The 12 non-hydroxyl O atoms (those within 4 Å of the defect) at interstitial H (charge +1; as a hydroxyl; nearest metals Ga at 2.4 Å, In at 2.5 Å, In at 2.7 Å, In at 2.9 Å and In at 3.0 Å) in InGaZnO4 in the amorphous phase was studied in r²SCAN (remark: not checked against measurements; a learned potential made the glass; without the cell's charged background, about 0.2 eV higher per unit of positive charge), where its average O 1s XPS binding-energy shift (initial-state approximation, referenced to the same atoms without the defect) equals 0.15 eV.